Calculated properties

When tin-doped GaSb (F-43m) with a dopant concentration of 2.7×10²⁰ atoms/cm³ (1.56% of the gallium replaced) (without spin-orbit coupling, r2SCAN+rVV10 cell size and shape kept as before doping, periodically spaced neutral dopants) is calculated with LAK on r2SCAN geometries (remark: the same calculation in HSE06 missed its lab check), the computed change in the band gap (undoped host with as many electrons in jellium) is -0.003 eV.
We ran LAK on r2SCAN geometries on W_Zn-doped Zn₂SnO₄ (P₄₁₂₂) at 6.25% site fraction, 1.5×10²¹ W/cm³ (periodically repeated neutral dopants, site with 6 O neighbors and point symmetry 2, r2SCAN lattice constants of the pristine host, no SOC) (remark: the same calculation in HSE06 missed its lab check) and found that its computed change in the band gap (undoped host with as many electrons in jellium) is -0.008 eV, its rise of the absorption edge (undoped host with as many electrons in jellium) is 1.353 eV, its optical effective mass (undoped host with as many electrons in jellium) is 0.465 m_e and its unscreened plasma energy (undoped host with as many electrons in jellium) is 2.14 eV.
We ran r2SCAN on cubic SrTiO3 (Pm-3m) with Ta on 3.7% of the Ti sites (6.2×10²⁰ cm⁻³) (periodic array of neutral dopants, at the undoped r2SCAN lattice, no spin-orbit coupling) (remark: the same calculation in HSE06 missed its lab check; forms that distort the whole host were lower) and found that its computed change in the band gap (undoped host with as many electrons in jellium) is 0.052 eV, its optical effective mass (undoped host with as many electrons in jellium) is 0.717 m_e and its unscreened plasma energy (undoped host with as many electrons in jellium) is 1.09 eV.
When Hf-substituted α-Ga₂O₃ (R-3c, 1.56% Hf on the Ga site, 6.5×10²⁰ cm⁻³) (neutral dopants arranged periodically, fixed undoped r2SCAN cell, without spin-orbit interaction) is calculated with TASK on r2SCAN geometries (remark: the same calculation in HSE06 missed its lab check), the computed change in the band gap (undoped host with as many electrons in jellium) is -0.018 eV, the optical effective mass (undoped host with as many electrons in jellium) is 0.387 m_e and the unscreened plasma energy (undoped host with as many electrons in jellium) is 1.52 eV.
We ran LAK on r2SCAN geometries on S-doped GaAlAs₂ (P-4m2, 3.12% of As sites substituted, 6.8×10²⁰ cm⁻³) (ordered alloy, periodically repeated neutral dopants, lattice constants fixed at the undoped r2SCAN values, no SOC) (remark: the same calculation in HSE06 missed its lab check) and found that its computed change in the band gap (undoped host with as many electrons in jellium) is -0.003 eV.
We ran HSE06 on r2SCAN geometries on Ge (Fd-3m) with V on 1.56% of the Ge sites (6.8×10²⁰ cm⁻³) (periodic array of neutral dopants, at the undoped r2SCAN lattice, no spin-orbit coupling, conduction band edge taken at L) (remark: this method missed its lab check; the band edge that is followed isn't the host's outermost in this method) and found that its computed change in the band gap (undoped host with as many holes in jellium) is -0.015 eV.
When iodine-doped CdTe (F-43m) with a dopant concentration of 2.3×10²⁰ atoms/cm³ (1.56% of the tellurium replaced) (without spin-orbit coupling, r2SCAN+rVV10 cell size and shape kept as before doping, periodically spaced neutral dopants) is calculated with LAK on r2SCAN geometries (remark: the same calculation in HSE06 missed its lab check), the computed change in the band gap (undoped host with as many electrons in jellium) is -0.002 eV, the rise of the absorption edge (undoped host with as many electrons in jellium) is 0.818 eV, the optical effective mass (undoped host with as many electrons in jellium) is 0.276 m_e and the unscreened plasma energy (undoped host with as many electrons in jellium) is 1.06 eV.
We ran r2SCAN on In2O3 (Ia-3) with F on 1.04% of the O sites (4.8×10²⁰ cm⁻³) (periodic array of neutral dopants, at the undoped r2SCAN lattice, no spin-orbit coupling) (remark: the same calculation in HSE06 missed its lab check) and found that its computed change in the band gap (undoped host with as many electrons in jellium) is -0.009 eV, its rise of the absorption edge (undoped host with as many electrons in jellium) is 0.846 eV, its optical effective mass (undoped host with as many electrons in jellium) is 0.329 m_e and its unscreened plasma energy (undoped host with as many electrons in jellium) is 1.41 eV.
When carbon-doped AlSb (F-43m) with a dopant concentration of 5.4×10²⁰ atoms/cm³ (3.12% of the antimony replaced) (without spin-orbit coupling, r2SCAN+rVV10 cell size and shape kept as before doping, periodically spaced neutral dopants) is calculated with HSE06 on r2SCAN geometries (remark: this method missed its lab check), the computed change in the band gap (undoped host with as many holes in jellium) is 0.001 eV, the optical effective mass (undoped host with as many holes in jellium) is 0.412 m_e and the unscreened plasma energy (undoped host with as many holes in jellium) is 1.34 eV.
When Si_B-doped cubic BN (F-43m) at 6.25% B-site occupancy (5.3×10^21 cm^-3) (neutral dopants arranged periodically, fixed undoped r2SCAN cell, without spin-orbit interaction) is calculated with HSE06 on r2SCAN geometries (remark: this method missed its lab check), the computed change in the band gap (undoped host with as many electrons in jellium) is -0.188 eV, the optical effective mass (undoped host with as many electrons in jellium) is 0.452 m_e and the unscreened plasma energy (undoped host with as many electrons in jellium) is 4.03 eV.
When phosphorus-doped ZnSe (F-43m) with a dopant concentration of 6.9×10²⁰ atoms/cm³ (3.12% of the selenium replaced) (neutral dopants arranged periodically, fixed undoped r2SCAN cell, without spin-orbit interaction) is calculated with TASK on r2SCAN geometries (remark: the same calculation in HSE06 missed its lab check), the computed change in the band gap (undoped host with as many holes in jellium) is 0.019 eV, the rise of the absorption edge (undoped host with as many holes in jellium) is 0.291 eV, the optical effective mass (undoped host with as many holes in jellium) is 0.697 m_e and the unscreened plasma energy (undoped host with as many holes in jellium) is 1.17 eV.
When BP (F-43m) with Ge on 1.56% of the B sites (6.7×10²⁰ cm⁻³) (periodic array of neutral dopants, at the undoped r2SCAN lattice, no spin-orbit coupling) is calculated with HSE06 on r2SCAN geometries (remark: this method missed its lab check), the computed change in the band gap (undoped host with as many electrons in jellium) is -0.021 eV, the optical effective mass (undoped host with as many electrons in jellium) is 0.368 m_e and the unscreened plasma energy (undoped host with as many electrons in jellium) is 1.58 eV.
When heavily cadmium-doped GaAlAs₂ (P-4m2) with 12.5% gallium-site substitution (1.4×10²¹ cm⁻³) (ordered alloy, periodically repeated neutral dopants, lattice constants fixed at the undoped r2SCAN values, no SOC) is calculated with HSE06 on r2SCAN geometries (remark: this method missed its lab check), the computed change in the band gap (undoped host with as many holes in jellium) is -0.009 eV, the rise of the absorption edge (undoped host with as many holes in jellium) is 0.376 eV, the optical effective mass (undoped host with as many holes in jellium) is 0.494 m_e and the unscreened plasma energy (undoped host with as many holes in jellium) is 1.95 eV.